Calculated properties

Formula, Case, Functional, Remark, "net spin moment, q = 0 [μ_B]"
In on Si's site with added H near the interface of SiO2 on Si0.75Ge0.25(001) strained to Si, 3.5 Å from interface 1 on the Si₀.₇₅Ge₀.₂₅ side, HSE06 hybrid DFT, one site in one model, 0.00